## Ba2AlNbO6 (space group Fm-3m)
r2SCAN results
electronic permittivity by r2SCAN: 4.53

## MgC2 (space group P4_2/mnm)
r2SCAN results
electronic permittivity by r2SCAN: 3.91

## Zn2AlPSe2 (space group Cmc21)
r2SCAN results
electronic permittivity by r2SCAN: 6.63

## KTlGa2Te3 (space group C2/m)
r2SCAN results
electronic permittivity by r2SCAN: 8.50